DFT results

r2SCAN+rVV10 predicts that BiScEu (I4/mmm) has a mass per unit volume of 7.61 g/cm³, a decomposition energy (negative if stable) of -17 meV atom⁻¹, an energy of cohesion of 3.91 eV per atom and a density of states at the Fermi level of 0.65 per eV per atom.
r2SCAN+rVV10 gives SnPbO₂ (P4mm) a mass per unit volume of 8.07 g/cm³ and an energy of cohesion of 4.40 eV per atom.
PBE gives AuHf (P4/nmm) a volume of 19.7 Å³ per atom.
r²SCAN predicts that thallium(I) orthophosphate (P6₃) has an elongation of the equilibrium crystal shape of 1.85, a flatness of the Wulff construction of 1, an average surface energy γ_avg of the Wulff particle of 0.20 J/m^2, a formation energy E_f of 5 nm NPs of -1.646 eV per atom and a sphericity of the equilibrium crystal shape of 0.88.
r2SCAN+rVV10 predicts that the MoBS₃ (0001) surface (P3̄m1) has a valence band maximum below the vacuum level of 5.50 eV.
PBE predicts that the L12 In₃Y (1 1 1) surface has an E_surf of 0.61 J/m^2.
VASP (PBEsol with hybrid band edges) gives WSe₂ with a MoSe₂ content of 10% and niobium doping of 10^20.6 cm⁻³, for a growth temperature of 1100 °C and an anion share of 0.6 (remark: an upper limit) a log10(compensating charge concentration [cm^-3]) of 12.
golden rule with model ε(q) on k·p from HSE with spin-orbit coupling, exact exchange interpolated by composition predicts that Ga₂In₂As₃P with +0.5% applied strain has a log10 of the direct electron Auger coefficient C_n of -29.90 cm⁶/s.